When the gas-phase reaction CH3CH(CH3)NCCHNC(CH3)CH3 → CH3C(CH3)NCH + CH3CH(CH3)NC is calculated with a collision-limit estimate on ωB97M-V//PBE0-D3(BJ) with Lindemann falloff (remark: not checked against measurements), the decadic logarithm of the maximum rate coefficient in s⁻¹ at 300 °C in 100 Pa of N2 is 3.1. When a Ga atom (bonded to 4 O; 3.61 Å from the defect) at an O vacancy (charge +2; the missing O was bonded to 1 In, 1 Ga and 2 Zn; nearest metals Ga at 2.2 Å, In at 2.4 Å, Zn at 2.7 Å, Zn at 2.9 Å and Ga at 3.3 Å) in amorphous InGaZnO4 cooled from the melt at 270 K/ps is calculated with DFT (r2SCAN) (remark: such values missed their lab check; a learned potential made the glass), the ⁷¹Ga C_Q is 7.4 MHz and the ηQ is 0.45.